First-principles data

Within DFT-LDA, a 2D sheet of HfZrTi2S8 in C2/m, monoclinic (1 monolayer) is found to have a CBM depth below vacuum of 5.93 eV.

ScRhAs(10-10) in P-62m, hexagonal (17.0 Å slab) was studied in GGA-PBEsol, where its electronic DOS in a window of about ±0.2 eV centered on the Fermi energy equals 0.691 states/eV per atom.

Ta3Mo4(0001) in R-3m, rhombohedral (19.5 Å slab) was studied in SCAN+rVV10, where its WF equals 3.99 eV.

TiTa2NbC4(110) in P4mm, tetragonal (4.4 Å slab) was studied in BEEF-vdW, where its electronic DOS in a window of about ±0.2 eV centered on the Fermi energy equals 0.401 states/eV per atom.

Ta4NbN5 in Cm was studied in r2SCAN-L, where its electronic DOS in a window of about ±0.4 eV centered on the Fermi energy equals 0.060 states/eV per atom.

The (11-20) surface of ScInAl in P-6m2 (7.0 Å film) was studied in N12 (remark: doubtful), where its electronic DOS in a window of about ±0.2 eV centered on the Fermi energy equals 0.748 states/eV per atom.

MgCu2Se2(11-20) in R-3m, rhombohedral (11.7 Å slab) was studied in HSEsol, where its calculated Eg^dir equals 1.542 eV.

Within r²SCAN, Hf4Pd2AgAu5 in I4mm, tetragonal is found to have a mass per unit volume of 15.65 g cm⁻³, a ⟨dNN⟩ of 2.832 Å, a lattice parameter a of 4.967 Å, a unit-cell parameter c of 17.37 Å, an average distance from Au to its 10 nearest neighbors of 2.886 Å and an average distance from Ag to its 10 nearest neighbors of 2.894 Å.